crystal	symmetry	case	functional	remark	result
Ru<sub>4</sub>Sc<sub>3</sub>V	P4/mmm, no. 123	hafnium atom occupying a scandium lattice site (Hf<sub>Sc</sub>) (14-fold site), substitution level 1/12	PET-OMAD-S (machine-learned potential)	-	substitution energy -0.49 eV
Ba<sub>2</sub>Mg<sub>4</sub>SbSn<sub>3</sub>	P-4m2, no. 115	neutral interstitial barium (Ba<sub>i</sub>), relative to the pure elements, supercell of 30 atoms	DFT (PBEsol)	-	formation energy 2.63 eV
potassium tetrafluoropalladate(II)	C2/m, no. 12	(110) surface plane, 10.0 Å thick film	DFT (PBEsol)	-	surface energy 0.28 J/m²
Ge<sub>3</sub>Ni<sub>2</sub>O<sub>8</sub>	C2/m, no. 12	-	MACE-MPA-0 (machine-learned potential)	-	volume 10.7 Å³ per atom
vanadium(III) oxyfluoride(001) surface	P4<sub>1</sub>2<sub>1</sub>2, no. 92	4.6 Å thick film	WC	doubtful: it includes the strain energy of another functional's geometry	surface energy 1.45 J/m²
Pt<sub>2</sub>ScZn	P6<sub>3</sub>/mmc, no. 194	neutral antisite scandium on the platinum sublattice (Sc<sub>Pt</sub>), relative to the pure elements, supercell of 32 atoms	r²SCAN+SOC	doubtful: it includes the strain energy of another functional's geometry	formation energy 0.66 eV
Ir2RhGa4	I4/mmm	neutral Rh-on-Ir antisite, 28-atom cell, from the pure elements	MACE-MPA-0 (machine-learned potential)	-	formation energy -0.61 eV
Ba<sub>3</sub>F<sub>3</sub>N(010) surface	P2<sub>1</sub>/m, no. 11	10.0 Å thick film	DFT (PBEsol)	-	ionization energy 2.33 eV